DFT results

## wurtzite AlAs (space group P6_3mc)
DFT-r2SCAN results
per-axis rms displacement of Al atoms from equilibrium at 298 K: 0.090 Å
per-axis rms displacement of As atoms from equilibrium at 298 K: 0.084 Å

## CaMg5As4 (space group P-3m1)
DFT-r2SCAN results
per-axis rms displacement of Ca atoms from equilibrium at 298 K: 0.099 Å
per-axis rms displacement of Mg atoms from equilibrium at 298 K: 0.110 Å
per-axis rms displacement of As atoms from equilibrium at 298 K: 0.091 Å

## Th2O(PO4)2 (space group Cmce)
DFT-r2SCAN results
per-axis rms displacement of Th atoms from equilibrium at 298 K: 0.070 Å
per-axis rms displacement of P atoms from equilibrium at 298 K: 0.075 Å
per-axis rms displacement of O atoms from equilibrium at 298 K: 0.116 Å

## Cu2Ru3O8 (copper ruthenium oxide) (space group C2/m)
DFT-r2SCAN results
per-axis rms displacement of Cu atoms from equilibrium at 298 K: 0.077 Å
per-axis rms displacement of Ru atoms from equilibrium at 298 K: 0.060 Å
per-axis rms displacement of O atoms from equilibrium at 298 K: 0.075 Å

## Ca6Se5 (calcium selenide) (space group C2/m)
r²SCAN+rVV10 results
per-axis rms displacement of Ca atoms from equilibrium at 298 K: 0.102 Å
per-axis rms displacement of Se atoms from equilibrium at 298 K: 0.094 Å

## KCrF3 (potassium chromium fluoride) (space group C2/m)
r²SCAN+U results
per-axis rms displacement of K atoms from equilibrium at 298 K: 0.144 Å
per-axis rms displacement of Cr atoms from equilibrium at 298 K: 0.095 Å
per-axis rms displacement of F atoms from equilibrium at 298 K: 0.155 Å

## HfCoP (hafnium cobalt phosphide) (space group Pnma)
DFT-r2SCAN results
per-axis rms displacement of Hf atoms from equilibrium at 298 K: 0.054 Å
per-axis rms displacement of Co atoms from equilibrium at 298 K: 0.062 Å
per-axis rms displacement of P atoms from equilibrium at 298 K: 0.059 Å

## schafarzikite-type MgSb2O4
DFT-r2SCAN results
per-axis rms displacement of Mg atoms from equilibrium at 298 K: 0.090 Å
per-axis rms displacement of Sb atoms from equilibrium at 298 K: 0.094 Å
per-axis rms displacement of O atoms from equilibrium at 298 K: 0.108 Å

## Cs2CuMnCl6 (cesium copper manganese chloride) (space group P4/nmm)
r²SCAN+U+rVV10 results
per-axis rms displacement of Cs atoms from equilibrium at 298 K: 0.131 Å
per-axis rms displacement of Cu atoms from equilibrium at 298 K: 0.131 Å
per-axis rms displacement of Mn atoms from equilibrium at 298 K: 0.112 Å
per-axis rms displacement of Cl atoms from equilibrium at 298 K: 0.130 Å

## Sr2ZnAsP (space group Cmc21)
r²SCAN+rVV10 results
per-axis rms displacement of Sr atoms from equilibrium at 298 K: 0.099 Å
per-axis rms displacement of Zn atoms from equilibrium at 298 K: 0.112 Å
per-axis rms displacement of As atoms from equilibrium at 298 K: 0.090 Å
per-axis rms displacement of P atoms from equilibrium at 298 K: 0.094 Å

## Ca2CrNbO6 (calcium chromium niobium oxide) (space group P2_1/c)
r²SCAN+U results
per-axis rms displacement of Ca atoms from equilibrium at 298 K: 0.081 Å
per-axis rms displacement of Cr atoms from equilibrium at 298 K: 0.053 Å
per-axis rms displacement of Nb atoms from equilibrium at 298 K: 0.053 Å
per-axis rms displacement of O atoms from equilibrium at 298 K: 0.076 Å

## BaGaF5 (space group P212121)
DFT-r2SCAN results
per-axis rms displacement of Ba atoms from equilibrium at 298 K: 0.098 Å
per-axis rms displacement of Ga atoms from equilibrium at 298 K: 0.086 Å
per-axis rms displacement of F atoms from equilibrium at 298 K: 0.119 Å

## RbNdTe2 (rubidium neodymium telluride) (space group R-3m)
r²SCAN+rVV10 results
per-axis rms displacement of Rb atoms from equilibrium at 298 K: 0.141 Å
per-axis rms displacement of Nd atoms from equilibrium at 298 K: 0.109 Å
per-axis rms displacement of Te atoms from equilibrium at 298 K: 0.111 Å

## Ba2MgF6 (space group P-3m1)
DFT-r2SCAN results
per-axis rms displacement of Ba atoms from equilibrium at 298 K: 0.087 Å
per-axis rms displacement of Mg atoms from equilibrium at 298 K: 0.083 Å
per-axis rms displacement of F atoms from equilibrium at 298 K: 0.112 Å

## AgBi2Se3Cl (space group P21/m)
r²SCAN+rVV10 results
per-axis rms displacement of Ag atoms from equilibrium at 298 K: 0.155 Å
per-axis rms displacement of Bi atoms from equilibrium at 298 K: 0.121 Å
per-axis rms displacement of Se atoms from equilibrium at 298 K: 0.109 Å
per-axis rms displacement of Cl atoms from equilibrium at 298 K: 0.136 Å

## Nb3SBr7 (space group P3m1)
r²SCAN+rVV10 results
per-axis rms displacement of Nb atoms from equilibrium at 298 K: 0.088 Å
per-axis rms displacement of S atoms from equilibrium at 298 K: 0.095 Å
per-axis rms displacement of Br atoms from equilibrium at 298 K: 0.106 Å

## L10 FePd
DFT-r2SCAN results
per-axis rms displacement of Fe atoms from equilibrium at 298 K: 0.079 Å
per-axis rms displacement of Pd atoms from equilibrium at 298 K: 0.071 Å

## Mg2Sn3O8 (magnesium tin oxide) (space group P6_3mc)
DFT-r2SCAN results
per-axis rms displacement of Mg atoms from equilibrium at 298 K: 0.078 Å
per-axis rms displacement of Sn atoms from equilibrium at 298 K: 0.063 Å
per-axis rms displacement of O atoms from equilibrium at 298 K: 0.077 Å

## Ca2GaVO6 (calcium gallium vanadium oxide) (space group P2_1/c)
DFT-r2SCAN results
per-axis rms displacement of Ca atoms from equilibrium at 298 K: 0.085 Å
per-axis rms displacement of Ga atoms from equilibrium at 298 K: 0.062 Å
per-axis rms displacement of V atoms from equilibrium at 298 K: 0.065 Å
per-axis rms displacement of O atoms from equilibrium at 298 K: 0.078 Å

## Ba2LaAsO6 (space group Fm-3m)
DFT-r2SCAN results
per-axis rms displacement of Ba atoms from equilibrium at 298 K: 0.088 Å
per-axis rms displacement of La atoms from equilibrium at 298 K: 0.063 Å
per-axis rms displacement of As atoms from equilibrium at 298 K: 0.056 Å
per-axis rms displacement of O atoms from equilibrium at 298 K: 0.098 Å

## NbNiB2 (niobium nickel boride) (space group Pnma)
DFT-r2SCAN results
per-axis rms displacement of Nb atoms from equilibrium at 298 K: 0.049 Å
per-axis rms displacement of Ni atoms from equilibrium at 298 K: 0.055 Å
per-axis rms displacement of B atoms from equilibrium at 298 K: 0.062 Å

## Sr2Cu2ZrSe5 (strontium copper zirconium selenide) (space group C2/m)
DFT-r2SCAN results
per-axis rms displacement of Sr atoms from equilibrium at 298 K: 0.128 Å
per-axis rms displacement of Cu atoms from equilibrium at 298 K: 0.124 Å
per-axis rms displacement of Zr atoms from equilibrium at 298 K: 0.104 Å
per-axis rms displacement of Se atoms from equilibrium at 298 K: 0.100 Å

## C2HK5N4 (space group P4/ncc)
r²SCAN+rVV10 results
per-axis rms displacement of K atoms from equilibrium at 298 K: 0.140 Å
per-axis rms displacement of C atoms from equilibrium at 298 K: 0.120 Å
per-axis rms displacement of N atoms from equilibrium at 298 K: 0.146 Å
per-axis rms displacement of H atoms from equilibrium at 298 K: 0.190 Å

## BaMnGe (barium manganese germanide) (space group P4/nmm)
DFT-r2SCAN results
per-axis rms displacement of Ba atoms from equilibrium at 298 K: 0.106 Å
per-axis rms displacement of Mn atoms from equilibrium at 298 K: 0.103 Å
per-axis rms displacement of Ge atoms from equilibrium at 298 K: 0.099 Å

## BaMg2S3 (barium magnesium sulfide) (space group Immm)
DFT-r2SCAN results
per-axis rms displacement of Ba atoms from equilibrium at 298 K: 0.110 Å
per-axis rms displacement of Mg atoms from equilibrium at 298 K: 0.098 Å
per-axis rms displacement of S atoms from equilibrium at 298 K: 0.097 Å

## D022 NbAl3 (space group I4/mmm)
DFT-r2SCAN results
per-axis rms displacement of Nb atoms from equilibrium at 298 K: 0.051 Å
per-axis rms displacement of Al atoms from equilibrium at 298 K: 0.072 Å

## LiEu2(CN2)I3 (space group Fd-3m)
DFT-r2SCAN results
per-axis rms displacement of Li atoms from equilibrium at 298 K: 0.176 Å
per-axis rms displacement of Eu atoms from equilibrium at 298 K: 0.119 Å
per-axis rms displacement of C atoms from equilibrium at 298 K: 0.105 Å
per-axis rms displacement of N atoms from equilibrium at 298 K: 0.117 Å
per-axis rms displacement of I atoms from equilibrium at 298 K: 0.131 Å

## MnCr2Se4 (space group C2/m)
DFT-r2SCAN results
per-axis rms displacement of Mn atoms from equilibrium at 298 K: 0.105 Å
per-axis rms displacement of Cr atoms from equilibrium at 298 K: 0.081 Å
per-axis rms displacement of Se atoms from equilibrium at 298 K: 0.085 Å

## Y2CdGe2 (space group P4/mbm)
DFT-r2SCAN results
per-axis rms displacement of Y atoms from equilibrium at 298 K: 0.077 Å
per-axis rms displacement of Cd atoms from equilibrium at 298 K: 0.117 Å
per-axis rms displacement of Ge atoms from equilibrium at 298 K: 0.080 Å

## groatite (NaCaMn2(HPO4)2(PO4))
r²SCAN+U results
per-axis rms displacement of Na atoms from equilibrium at 298 K: 0.143 Å
per-axis rms displacement of Ca atoms from equilibrium at 298 K: 0.092 Å
per-axis rms displacement of Mn atoms from equilibrium at 298 K: 0.083 Å
per-axis rms displacement of H atoms from equilibrium at 298 K: 0.144 Å
per-axis rms displacement of P atoms from equilibrium at 298 K: 0.073 Å
per-axis rms displacement of O atoms from equilibrium at 298 K: 0.098 Å

## otavite (CdCO3)
DFT-r2SCAN results
per-axis rms displacement of Cd atoms from equilibrium at 298 K: 0.089 Å
per-axis rms displacement of C atoms from equilibrium at 298 K: 0.087 Å
per-axis rms displacement of O atoms from equilibrium at 298 K: 0.107 Å

## Ca2RuSbO6 (space group P2_1/c)
DFT-r2SCAN results
per-axis rms displacement of Ca atoms from equilibrium at 298 K: 0.079 Å
per-axis rms displacement of Ru atoms from equilibrium at 298 K: 0.053 Å
per-axis rms displacement of Sb atoms from equilibrium at 298 K: 0.054 Å
per-axis rms displacement of O atoms from equilibrium at 298 K: 0.080 Å